- Sn3Pb3C4Ge2 (P3m1): r²SCAN+rVV10 ρ 7.588 g cm⁻³, ⟨dNN⟩ 2.291 Å, cell length a 3.660 Å, c-axis length 22.09 Å, mean first-shell distance at the Pb site 2.278 Å
- RuCoNiGe6 (Imm2): PBEsol ρ 7.827 g cm⁻³, ⟨dNN⟩ 2.437 Å, cell length a 4.006 Å, b lattice parameter 5.723 Å, c-axis length 12.11 Å, mean first-shell distance at the Ge site 2.686 Å
- GeO5W (Amm2, orthorhombic): PBEsol ρ 6.446 g cm⁻³, ⟨dNN⟩ 1.857 Å, cell length a 3.694 Å, b lattice parameter 3.731 Å, c-axis length 12.58 Å, mean distance between the germanium site and the 5 closest atoms 1.891 Å
- GdNi2Si3 (P6/mmm, hexagonal): PBEsol ρ 7.101 g cm⁻³, ⟨dNN⟩ 2.476 Å, cell length a 5.074 Å, c-axis length 3.765 Å, mean distance between the gadolinium site and the 18 closest atoms 3.082 Å